First-principles data

When a Re2Nd Laves phase(10-11) slab (top layer Re, then NdRe and, on the other side, top layer NdRe, then Nd) is calculated with r²SCAN, the mean surface excess energy per unit area is 1.96 J/m2 and the average tensile surface stress (τ11 + τ22)/2 is 2.7 N/m.